| Compound | Symmetry | Case | Functional | Theoretical electronic band gap [eV] | measured |
|---|---|---|---|---|---|
| HfTe3O8 | Ia-3 | - | hybrid DFT (HSE06) | 5.23 | - |
| B1 yttrium mononitride | - | - | hybrid DFT (HSE06) | 1.08 | band gap 1.5 eV |
| Ba2Ce4Rh11 | R-3m | no spin | DFT (PBE) | 0.00 | - |
| Cu2Al4Te7 | C2 | - | DFT (r2SCAN) | 1.70 | - |
| PtSi39 | I-4 | start: r²SCAN | GW (G0W0@r2SCAN) | 0.51 | - |
| Sc16Sn4O19F18 | P1 | treated as non-magnetic | HSE06+D3 | 2.24 | - |
| CoSbTe | P21/c | - | r2SCAN+rVV10 | 0.00 | - |
| Rb2Al2As2O7 | P-3m1 | - | DFT (r2SCAN) | 4.81 | - |
| Sr2LuSbO6 | C2/m | - | hybrid DFT (HSE06) | 5.50 | - |
| Tl2CdCl4 | P21 | - | hybrid DFT (HSE06) | 4.40 | - |
| LaPtP | P-6m2 | - | DFT (r2SCAN) | 0.00 | - |
| InAlS3 | C2/m | - | hybrid DFT (HSE06) | 2.21 | - |
| Rh2HfSn | I4/mmm | - | DFT (r2SCAN) | 0.00 | - |
| SrBe2N2 | I4/mcm | - | hybrid DFT (HSE06) | 3.06 | - |
| CeTaC2 | Fd-3m | - | DFT (r2SCAN) | 0.00 | - |
| Mg15Os6Sb2H36 | Pm | - | hybrid DFT (HSE06) | 2.30 | - |